First-principles data

[DFT-r2SCAN] UIrSi3 (I4mm, #107), (100)-oriented surface, film 4.1 angstroms in thickness: electronic density of states near the Fermi level (within about 0.2 eV) = 0.551 states/eV per atom, spin polarisation of the electronic states near the Fermi level = 21.05 %, highest spin moment of any atom = 2.394 Bohr magnetons